[r2SCAN] Ge2PdY3 (space group Pnma): E_form = -0.99 eV atom⁻¹
[PBEsol] AuCrO2 (space group R-3m): E_form = -1.29 eV atom⁻¹
[r2SCAN] Cl2Pd3S3Se (space group Cm): E_form = -0.44 eV atom⁻¹
[r2SCAN] F6FeGa (space group Fm-3m): E_form = -2.73 eV atom⁻¹
[PBE] ilmenite-type NaNbO3 (space group R-3): E_form = -2.52 eV atom⁻¹; vs measured: NaNbO3 (rhombic, Pbcm): formation enthalpy -1325 kJ/mol, or -2.747 eV/atom (298 K)
[r2SCAN+rVV10] In2VTe4 (space group P-3m1): E_form = -0.49 eV atom⁻¹
[PBE] Hf6N2O9 (space group P1): E_form = -3.03 eV atom⁻¹
[r2SCAN+U] Cs3NiO2(O2)2 (space group P-1): E_form = -1.10 eV atom⁻¹
[HSE06] TiGe2O6 (space group C2): E_form = -2.17 eV atom⁻¹
[r2SCAN+rVV10] LuHO (space group P42/mmc): E_form = -2.50 eV atom⁻¹
[r2SCAN] CrCuSe2 (space group P3m1): E_form = -0.54 eV atom⁻¹
[PBE] BeCo4Fe3 (space group Im-3m): E_form = -0.10 eV atom⁻¹